DFT results

formula & system & method & remark & ³⁵Cl isotropic hyperfine coupling constant [MHz] & anisotropic HFCC b for ³⁵Cl (A∥ = a$_{iso}$ + 2b) [MHz] \\
\hline
4H-carborundum & complex of a substitutional As impurity at the Si site and a substitutional Cl impurity at the C site, 4H polytype, charge +1, spin 1/2, on the hexagonal site of C and the hexagonal site of Si, about Cs symmetry, nucleus: Cl with 3 Si at 2.20 to 2.45 Å, part of the defect, 2.45 Å from the atom with the most spin & HSE06 & the isotropic part lacks core polarization; in a test radical the isotropic part was over 25% off the all-electron value & 71.7 & 2.15 \\